Simulation summary

Rb3CO3F in R-3c by r2SCAN+rVV10 → shear modulus 14 GPa, Young's modulus 36 GPa
InAlO3 in P63/mmc by DFT (r2SCAN) → shear modulus 99 GPa, Young's modulus 256 GPa